According to WC, Au5Rb (P6/mmm) has a N(E_F) of 0.223 states/eV per atom. According to revPBE, TiTa (Cmmm) has a N(E_F) of 1.733 states/eV per atom and an average Fermi velocity of 3.671 10⁵ m/s. According to DFT-PBE, InSb (Immm) has a N(E_F) of 0.422 states/eV per atom, an average Fermi velocity of 11.56 10⁵ m/s and an energy difference ΔE with respect to the zincblende phase of 128.8 meV/atom. According to optB86b-vdW, W2Co3Ni3 (Pmmm) has a N(E_F) of 1.141 states/eV per atom.